Calculated properties

Ag$_{2}$GeHgS$_{2}$Se$_{2}$ (Fmm2, #42) by r²SCAN+rVV10 → field gradient Vzz (Hg) 15.0 ×10²¹ V/m², field gradient's asymmetry (Hg) 0.59, quadrupole coupling size (Hg) 141 MHz, highest NQR line (Hg) 74.4 MHz
CoGeHY (P4/nmm, #129) by DFT (r2SCAN) (remark: The state that began with all its spins parallel has lost its moments, and lies 8.0 meV per spin above this order in r2SCAN, which is far less than parallel spins do in the model. So its spins don't follow the model, and none of these values can be relied on) → Neel temperature 174 K, mean field temperature 431 K, Curie Weiss temperature -1040 K, fastest magnon speed 88 km/s
TiGeTe6 (C2/m), holes by r²SCAN + SOC (remark: The undoped crystal's own electrons and holes change the coefficient by 10 μV/K or more up to 10¹⁹ per cm³ at 600 K and up to 10²⁰ at 900 K, and the second set's often at heavier doping and lower temperature too. Those values, of which some even have their sign reversed, hang on the gap, and on giving electrons and holes the same relaxation time. r2SCAN usually makes a gap too narrow. HSE06 gives these bands a gap of 0.48 eV) → Seebeck coefficient at 900 K (doping 1e+18 per cm³) -8 μV/K
Ce$_{2}$Fe$_{17}$H$_{3}$ (R$\bar{3}$m, #166) by r²SCAN + SOC → magnetic anisotropy constant -1.15 MJ/m³, magnetic anisotropy energy -0.10 meV per magnetic atom
SiSrZn (P6$_{3}$/mmc, #194), p-type transport by r²SCAN + SOC (remark: The undoped crystal's own electrons and holes change the coefficient by 10 μV/K or more up to 10²⁰ per cm³ at 300 K, up to 10²⁰ at 600 K and up to 10²¹ at 900 K, and the second set's often at heavier doping and lower temperature too. Those values, of which some even have their sign reversed, hang on the overlap, and on giving electrons and holes the same relaxation time. r2SCAN can close a real gap. HSE06 gives these bands no gap) → Seebeck coefficient at 300 K (doping 1e+18 per cm³) -8 μV/K, Seebeck coefficient at 300 K (doping 1e+19 per cm³) -8 μV/K, Seebeck coefficient at 300 K (doping 1e+20 per cm³) -7 μV/K
RbLaCuO3 (C2/m) by r²SCAN shifted to the HSE06 gap → Abbe number 9.1
HfTe5 (Cmcm), electrons by r²SCAN + SOC (remark: The undoped crystal's own electrons and holes change the coefficient by 10 μV/K or more up to 10¹⁹ per cm³ at 300 K, up to 10²⁰ at 600 K and up to 10²⁰ at 900 K, and the second set's often at heavier doping and lower temperature too. Those values hang on the overlap, and on giving electrons and holes the same relaxation time. r2SCAN can close a real gap. HSE06 gives these bands a gap of 0.06 eV) → highest power factor over relaxation time (300 K) 93 ×10¹⁰ W/(m K² s)
NbCoIrGa (I-4m2), 193Ir Mössbauer spectrum by DFT (r2SCAN) → quadrupole splitting (Ir) -0.61 mm/s, field gradient Vzz (Ir) -3.96 ×10²¹ V/m², field gradient's asymmetry (Ir) 0.00